DFT results

compound  system  method  remark  QCC C_Q for In-115 [MHz]  quadrupolar asymmetry parameter η_Q
amorphous form of InGaZnO4  In atom (with a share of the trapped electrons; neighbours O at 2.18, 2.24 and 2.40 Å; nearest metal Ga at 2.77 Å; 2.56 Å from the defect) at an O vacancy holding one H (charge -1; as H on metal; the missing O was bonded to 1 In, 1 Ga and 1 Zn; nearest metals Ga at 1.8 Å, Zn at 2.1 Å, In at 2.6 Å, Zn at 2.7 Å and Zn at 3.3 Å)  HSE06 on r²SCAN geometries  such values missed their lab check, which had only other elements; a learned potential made the glass; it may ionize in a larger cell; metals trap two of the electrons, and in HSE06 such forms are almost never as stable as charge +1; includes a lasting rearrangement of the glass  -371  0.79